First-principles data

| compound | space group | functional | remark | result |
|---|---|---|---|---|
| ordered ScSe0.5S0.5 | P4/mmm, tetragonal | optB88-vdW | - | density of states within about 0.4 eV of the Fermi energy 0.544 states/eV per atom |
| rock-salt TaC | Fm-3m | GGA-PBEsol | doubtful | density of states within about 0.4 eV of the Fermi energy 0.301 states/eV per atom |
| Mg2AgAuSb2 | P-4m2, tetragonal | LAK | - | density of states within about 0.4 eV of the Fermi energy 0.103 states/eV per atom |
| HfAl3 | Fmmm, orthorhombic | GGA-PBEsol | - | density of states within about 0.4 eV of the Fermi energy 0.329 states/eV per atom; VRH shear modulus G 89.56 GPa; Hill-averaged Young's modulus 212.5 GPa; Voigt-Reuss-Hill Poisson ratio ν_VRH 0.186; longitudinal sound velocity v_l (polycrystalline) 6.043 km/s; shear sound speed (polycrystalline) 3.753 km/s |